DFT results

HfTi3O8 (Cm), neutral O vacancy (site 3 of 8), 36-atom cell, from the pure elements
functional: PBEsol
formation enthalpy: 5.11 eV

SrAuP (P213), (001) surface, 6.5 Å film
functional: PBEsol
E_vac − E_CBM: 3.54 eV